First-principles data

Pb3SeTe2 [P3m1] | vdW-DF-cx (remark: doubtful: it includes the strain energy of another functional's geometry) | formation energy -0.22 eV/atom
Mg5SSe4 [R3m, #160] | PET-OMat-S (machine-learned potential) | formation energy -1.28 eV/atom
YSc2GaN4 [R3m, #160] | PET-MAD-S 1.6 (machine-learned potential) | formation energy -1.60 eV/atom
SrSbO3 [Pm-3m] | SevenNet-l3i5 (machine-learned potential) | formation energy -1.95 eV/atom
Mn2Tc2O7 [I41/amd] | PBE+U | formation energy -1.92 eV/atom
ZrTaNb2N4 [P3m1] | DFT-PBEsol | formation energy -1.41 eV/atom
Cd2ZnCl6 [P-3m1, #164] | r²SCAN+D3(BJ) | formation energy -1.36 eV/atom
Sr2HfZrO6 [Pmna, #53] | DFT-PBE (remark: doubtful: it includes the strain energy of another functional's geometry) | formation energy -3.36 eV/atom
Sn4Ta4C5Ge3 [P3m1, #156] | rev-vdW-DF2 | formation energy 0.41 eV/atom
GeSi3O8 [P3, #143] | DFT-PBE | formation energy -2.48 eV/atom
CdMnTi2O6 [R-3, #148], ordering with R-3 symmetry, 0% of pairs unlike | RPBE (remark: not the ground state) | formation energy -2.32 eV/atom
ScInN2 [P3m1, #156] | RPBE | formation energy -0.64 eV/atom
half-Heusler LiInSn | SCAN | formation energy -0.35 eV/atom
MgHg7O8 [P3m1] | DFT-PBE (remark: doubtful: it includes the strain energy of another functional's geometry) | formation energy -0.44 eV/atom
TaNb3O8 [Cmmm, #65] | DFT-PBE (remark: doubtful: it includes the strain energy of another functional's geometry) | formation energy -2.56 eV/atom
CdSnO2 [P4mm, #99] | PBE+D3(BJ) | formation energy -1.02 eV/atom